compound & case & theory & remark & result \\
\hline
monoclinic HfO$_2$(-111) hydroxylated to 2.3 terminal OH/nm² and 2.3 bridging OH/nm² & reaction O-H* + O-Mg(OH)* → (O)2Mg* + H2O (condensation; following O-H* + MgCp2 → O-Mg(C5H5)* + CpH and then O-Mg(C5H5)* + H2O → O-Mg(OH)* + CpH; the grafted Mg is bonded to two O and one OH of the surface), 1.31 nm² cell & r2SCAN+rVV10 & - & zero-point vibrational energy correction to the activation barrier -0.13 eV; ZPVE correction to the reaction energy to the separated products -0.11 eV \\
F/NH-terminated β-Si$_3$N$_4$(0001) (6.0 F/nm², 6.0 NH/nm²) & etch step (*N)2(*NH)SiF + H2O(g) → (*N)(*NH)SiF(OH) + *NH (H2O breaking the Si-N back bond (to *N)), 1.50 nm² cell & r2SCAN+rVV10 & - & zero-point vibrational energy (ZPVE) correction to the barrier height from the adsorbed state -0.04 eV; ZPE correction to the transition-state energy relative to the separated reactants 0.02 eV; zero-point contribution to the adsorption energy of the reactant 0.07 eV; zero-point energy correction to the reaction energy relative to the separated reactants 0.13 eV \\
hydroxylated α-Al$_2$O$_3$ (0001) with a bridging OH density of 15.3 nm⁻² & reaction O-H* + Sn(OMe)4 → O-Sn(OMe)3* + MeOH (first ligand exchange), 1.37 nm² cell & r2SCAN+rVV10 & - & ZPE contribution to E$_a$ (from the adsorbed state) -0.11 eV; zero-point energy correction to the transition-state energy relative to the separated reactants -0.11 eV; zero-point vibrational energy (ZPVE) correction to the adsorption energy prior to reaction 0.00 eV; ZPE contribution to ΔE$_{rxn}$ (separated products relative to separated reactants) -0.02 eV \\
(101)-oriented alpha-cristobalite SiO$_2$ with a silanol number of 4.9 OH/nm2 (all single silanols) & reaction O-SnMe3* + NH3 → O-SnMe2(NH2)* + CH4 (co-reactant's ligand exchange; following O-H* + SnMe4 → O-SnMe3* + CH4; the grafted Sn is bonded to one O of the surface), 1.63 nm² cell & r2SCAN+rVV10 & - & ZPE contribution to E$_a$ (from the adsorbed state) -0.10 eV; zero-point energy correction to the transition-state energy relative to the separated reactants -0.02 eV; zero-point vibrational energy (ZPVE) correction to the adsorption energy prior to reaction 0.08 eV; ZPE contribution to ΔE$_{rxn}$ (separated products relative to separated reactants) 0.02 eV \\
otherwise H-covered GaN(0001) & reaction H2O(g) + CH3* → OH* + CH4(g) (exchange with a surface group; the molecule's H atom bonds to the surface group's C atom, and the rest of the molecule stays on the surface) at a surface Ga atom, H on three top atoms in four, a neighbouring Ga bears H, 1.05 nm² cell & r2SCAN+rVV10 & - & ZPE(TS) − ZPE(adsorbed state) -0.14 eV; zero-point energy correction to the transition-state energy relative to the separated reactants -0.02 eV; ZPE contribution to the adsorption energy of the precursor state before reaction 0.11 eV; ZPE(separated products) − ZPE(separated reactants) 0.02 eV \\
mono-H-terminated Si(111), one H per top-layer Si & etch step Br2(g) → Br (on a further H) + Br (on a further Si), with the surface's Si-Si and Si-H parted, which frees HBr, with the surface's Si-H formed (the first reaction of Br2 near the Si-Si back bond of (*Si)2SiBr2; once the site has reacted with 1 HBr), 1.15 nm² cell & r2SCAN+rVV10 & - & ΔE$_{ZPE}$ for the barrier measured from the adsorbed state 0.00 eV; zero-point energy correction to the transition-state energy, relative to the separated reactants 0.01 eV; zero-point energy contribution to the adsorption energy prior to reaction 0.01 eV; ZPE correction to the reaction energy (separated reactants → product) -0.05 eV \\
Ge(100)-(2×1) with 0.5 ML SH and 0.5 ML H, one of each per dimer, every SH on the same side of the dimer row & reaction S-H* + ZnEt2 → S-ZnEt* + C2H6 (first ligand exchange), 1.28 nm² cell & r2SCAN+rVV10 & - & ZPE(TS) − ZPE(adsorbed state) -0.05 eV; zero-point energy correction to the transition-state energy relative to the separated reactants -0.04 eV; ZPE contribution to the adsorption energy of the precursor state before reaction 0.01 eV; ZPE(separated products) − ZPE(separated reactants) 0.08 eV \\
GaF$_3$(01-12) (5-fold-coordinated site) & ligand transfer F* + HBr → Br* + HF, which hands Br to a top Ga atom (originally bonded to 5 F), 2.01 nm² cell & r2SCAN+rVV10 & the saddle covers only a later part of the step & zero-point energy correction to the activation barrier, measured from the initial state of the path 0.04 eV; zero-point energy correction to the transition-state energy, relative to the separated reactants 0.11 eV \\
clean GaAs(111)A-(2×2) surface & reaction GaCl3(g) → GaCl2* + Cl* (dissociative adsorption; GaCl2 goes to the As atom and Cl to the Ga atom) at two bonded surface atoms (bare Ga and bare As), 1.66 nm² cell & r2SCAN+rVV10 & - & ZPE(TS) − ZPE(adsorbed state) -0.01 eV; zero-point energy correction to the transition-state energy relative to the separated reactants 0.02 eV; ZPE contribution to the adsorption energy of the precursor state before reaction 0.02 eV \\
otherwise H-terminated (111) face of diamond & reaction CH3* + H* → CH4(g) (recombinative desorption) at two neighbouring top atoms (C-CH3 and C-H), 0.88 nm² cell & r2SCAN+rVV10 & - & zero-point vibrational energy correction to the activation barrier -0.32 eV; ZPVE correction to the reaction energy to the separated products -0.22 eV \\
H-terminated 4H-SiC(0001) (one H per surface Si atom) & etch step (*C)3Si• + CH3F(g) → (*C)3SiF + CH3(g) (the dangling bond taking F from CH3F), 0.98 nm² cell & r2SCAN+rVV10 & on the hexagonally stacked one of this polytype's two terraces & zero-point vibrational energy (ZPVE) correction to the barrier height from the adsorbed state -0.07 eV; ZPE correction to the transition-state energy relative to the separated reactants -0.06 eV; zero-point contribution to the adsorption energy of the reactant 0.01 eV; ΔE$_{ZPE}$ (separated reactants → separated products) -0.16 eV \\
bare InAs(110) & etch step (*AsH)(*Cl)InCl2 → the surface without it + InCl3(g) (InCl3 leaving; once the site has reacted with 3 HCl), 1.57 nm² cell & r2SCAN+rVV10 & it's only for a move to another site; the saddle may be that of another motion & ZPVE correction to the reaction barrier -0.02 eV \\
otherwise H-covered Ge(001)-2×1 & reaction Ge2H6(g) → GeH3* + GeH3* (dissociative adsorption; GeH3 goes to the Ge atom and GeH3 to the Ga atom) at the two atoms of one dimer (bare Ge and bare Ga), 2.56 nm² cell & r2SCAN+rVV10 & - & ZPE(TS) − ZPE(adsorbed state) -0.08 eV; zero-point energy correction to the transition-state energy relative to the separated reactants -0.06 eV; ZPE contribution to the adsorption energy of the precursor state before reaction 0.02 eV; ZPE correction to the reaction energy, separated reactants → product -0.02 eV \\
hydroxylated monoclinic ZrO2(-111), with 2.3 terminal OH, 2.3 bridging OH and 2.3 H2O per nm² & reaction O-H* + SiH(NMe2)3 → O-SiH(NMe2)2* + HNMe2 (first ligand exchange), 1.33 nm² cell & r2SCAN+rVV10 & - & ZPE(TS) − ZPE(adsorbed state) 0.00 eV; zero-point energy correction to the transition-state energy relative to the separated reactants 0.00 eV; ZPE contribution to the adsorption energy of the precursor state before reaction 0.00 eV; ZPE(separated products) − ZPE(separated reactants) 0.00 eV \\
adsorbate-free β-Ga$_2$O$_3$(010) & etch step CF3I(g) → CF3 (on 1 O) + I (on 2 Ga), with the surface's Ga-O formed, and Ga-O and Ga-O parted (CF3I breaking its C-I bond), 1.37 nm² cell & r2SCAN+rVV10 & the surface is metastable, as it has a lower form & zero-point vibrational energy (ZPVE) correction to the barrier height from the adsorbed state -0.01 eV; ZPE correction to the transition-state energy relative to the separated reactants 0.00 eV; zero-point contribution to the adsorption energy of the reactant 0.01 eV; zero-point energy correction to the reaction energy relative to the separated reactants 0.06 eV \\
bare Si(001)-2×1 surface & reaction SiH2Cl2(g) → SiHCl2* + H* (dissociative adsorption; SiHCl2 goes to the Sb atom and H to the Si atom) at the two atoms of one dimer (bare Si and bare Sb), 2.36 nm² cell & r2SCAN+rVV10 & a bare dimer is flat rather than buckled in some state; the saddle covers only part of the step & ZPE(TS) − ZPE(adsorbed state) -0.05 eV; zero-point energy correction to the transition-state energy relative to the separated reactants -0.04 eV \\
LiF (100) & ligand transfer F* + Al(C2H5)3 → C2H5* + AlF(C2H5)2, which hands C2H5 to a top Li atom (originally bonded to 5 F), 1.18 nm² cell & r2SCAN+rVV10 & the saddle covers only part of the step & ΔE$_{ZPE}$ for the barrier measured from the adsorbed state -0.04 eV; zero-point energy correction to the transition-state energy, relative to the separated reactants -0.04 eV \\
monolayer h-BN & reaction NH3 → NH2* + H* (dissociative adsorption), 1.35 nm² cell & r2SCAN+rVV10 & - & ZPE contribution to E$_a$ (from the adsorbed state) -0.03 eV; zero-point energy correction to the transition-state energy relative to the separated reactants -0.02 eV; zero-point vibrational energy (ZPVE) correction to the adsorption energy prior to reaction 0.01 eV; ZPE correction to the reaction energy, separated reactants to product 0.07 eV \\
otherwise H-terminated InN(0001) & reaction NH2* + H* → NH3(g) (recombinative desorption) at two neighbouring top atoms (In-NH2 and In-H), H on three top atoms in four, 1.30 nm² cell & r2SCAN+rVV10 & the surface rearranged as it relaxed & ZPE correction to E$_a$ -0.08 eV; ZPE(separated products) − ZPE(initial state) 0.02 eV \\
clean rutile GeO$_2$(110) surface & etch step *GeBr2 + HBr(g) → *GeBr2-Br + H (on 1 O) (HBr splitting its H-Br bond; once the site has reacted with 2 HBr), 1.07 nm² cell & r2SCAN+rVV10 & sensitive to the slab's thickness & zero-point vibrational energy (ZPVE) correction to the barrier height from the adsorbed state -0.04 eV; ZPE correction to the transition-state energy relative to the separated reactants 0.01 eV; zero-point contribution to the adsorption energy of the reactant 0.04 eV \\
clean AlSb (110) facet & reaction H2O(g) → OH* + H* (dissociative adsorption; OH goes to the Al atom and H to the Sb atom) at two bonded surface atoms (bare Al and bare Sb), 1.61 nm² cell & r2SCAN+rVV10 & - & ZPE(TS) − ZPE(adsorbed state) -0.19 eV; zero-point energy correction to the transition-state energy relative to the separated reactants -0.09 eV; ZPE contribution to the adsorption energy of the precursor state before reaction 0.10 eV; ZPE correction to the reaction energy, separated reactants → product -0.05 eV \\
InP (110) surface, otherwise clean & reaction Ga(CH3)2* → GaCH3* + CH3* (decomposition of an adsorbed fragment; the group's CH3 moves to a surface In atom that is bonded to its site, and its Ga atom bonds to a surface P atom that is two bonds from its site) at two bonded surface atoms (In-CH3 and P-Ga(CH3)2), 1.47 nm² cell & r2SCAN+rVV10 & - & ZPE correction to E$_a$ -0.03 eV; ZPE correction to the reaction energy -0.01 eV \\
clean Ta(110) & reaction TiCl3* → TiCl2* + Cl* (further dissociation; following TiCl4 → TiCl3* + Cl*; the grafted Ti is bonded to four Ta of the surface), 1.23 nm² cell & r2SCAN+rVV10 & - & zero-point correction to the activation barrier, from the start of the path -0.01 eV; ZPE correction to the reaction energy 0.00 eV \\
MgCl$_2$ (10-14) & ligand transfer Cl* + CF3COOH → CF3COO* + HCl, which hands CF3COO to a top Mg atom (originally bonded to 5 Cl), 1.56 nm² cell & r2SCAN+rVV10 & - & ΔE$_{ZPE}$ for the barrier measured from the adsorbed state -0.11 eV; zero-point energy correction to the transition-state energy, relative to the separated reactants -0.08 eV; zero-point energy contribution to the adsorption energy prior to reaction 0.03 eV; ZPVE correction to ΔE$_{rxn}$ (separated products relative to separated reactants) -0.12 eV \\
clean Cu(111) & reaction AlMe2(OiPr) → AlMe(OiPr)* + Me* (dissociative adsorption), 0.88 nm² cell & r2SCAN+rVV10 & - & ZPE(TS) − ZPE(adsorbed state) -0.02 eV; zero-point energy correction to the transition-state energy relative to the separated reactants -0.04 eV; ZPE contribution to the adsorption energy of the precursor state before reaction -0.01 eV; ZPE correction to the reaction energy, separated reactants → product -0.03 eV \\
clean Rh(111) & reaction WCl4* → WCl3* + Cl* (further dissociation; following WCl5 → WCl4* + Cl*; the grafted W is bonded to four Rh of the surface), 0.99 nm² cell & r2SCAN+rVV10 & r2SCAN+rVV10's magnetism here may be an artefact & ZPE correction to E$_a$ -0.01 eV \\
clean rutile TiO$_2$(110) surface & etch step *TiF + HF(g) → *TiF-F + H (on 1 O) (HF splitting its H-F bond; once the site has reacted with 1 HF), 1.15 nm² cell & r2SCAN+rVV10 & sensitive to the slab's thickness & ΔE$_{ZPE}$ for the barrier measured from the adsorbed state 0.00 eV; zero-point energy correction to the transition-state energy, relative to the separated reactants 0.07 eV; zero-point energy contribution to the adsorption energy prior to reaction 0.08 eV; ZPE correction to the reaction energy (separated reactants → product) 0.11 eV \\
hydroxylated wurtzite ZnO (0001) bearing 5.6 bridging OH/nm² & reaction O-H* + InCl3 → O-InCl2* + HCl (first ligand exchange), 1.08 nm² cell & r2SCAN+rVV10 & the polar slab has an unscreened field; the saddle may be that of another motion & zero-point correction to the activation barrier (from an intermediate) -0.16 eV; zero-point energy correction to the transition-state energy relative to the separated reactants -0.07 eV \\
clean Al(111) & reaction Si2H6 → SiH3* + SiH3* (dissociative adsorption), 1.10 nm² cell & r2SCAN+rVV10 & - & ZPE(TS) − ZPE(adsorbed state) -0.06 eV; zero-point energy correction to the transition-state energy relative to the separated reactants -0.05 eV; ZPE contribution to the adsorption energy of the precursor state before reaction 0.01 eV \\
zb-ZnS(110), bare & etch step *ZnBr + HBr(g) → *ZnBr-Br + H (on 1 S), where Br is shared with Zn (HBr splitting its H-Br bond; once the site has reacted with 1 HBr), 1.22 nm² cell & r2SCAN+rVV10 & the saddle covers only a later part of the step & zero-point energy correction to the activation barrier, measured from the initial state of the path 0.02 eV; zero-point energy correction to the transition-state energy, relative to the separated reactants 0.09 eV \\
clean AlAs(001)-c(4×4)β & reaction AsH3(g) → AsH2* + H* (dissociative adsorption) at the two atoms of one dimer (bare As and bare As), the dimer is the middle one of its block, 1.28 nm² cell & r2SCAN+rVV10 & - & ZPE contribution to E$_a$ (from the adsorbed state) -0.06 eV; zero-point energy correction to the transition-state energy relative to the separated reactants -0.04 eV; zero-point vibrational energy (ZPVE) correction to the adsorption energy prior to reaction 0.03 eV \\
Cl-terminated Si$_{0.5}$Ge$_{0.5}$(100)-(2×1) with one Cl per dimer atom & etch step (*Si)SiCl3 → *SiCl + SiCl2(g) (SiCl2 leaving; once the site has reacted with 2 Cl2), at the Si that starts bonded to Cl at 2.05, Cl at 2.05, Cl at 2.06 and Si at 2.46 Å, whose 2.06 Å bond breaks, whose 2.46 Å bond breaks, 1.22 nm² cell & r2SCAN+rVV10 & includes the strain of a crowded layer; one random arrangement of the alloy & zero-point contribution to the activation barrier -0.03 eV \\